bare Mo(110), surface Mo atom (bonded to 10 Mo, and to C of the adsorbate; 0.1 Å above the adsorbate-free surface's top heavy atom) beside intact adsorbed 1,3-dimethylimidazol-2-ylidene, coverage 0.89 per nm²; r²SCAN on r²SCAN+rVV10 geometries; ground-state Bader charge of Mo 0.29 e; Bader charge on Mo in the core-hole state, including the charge of the hole -0.18 e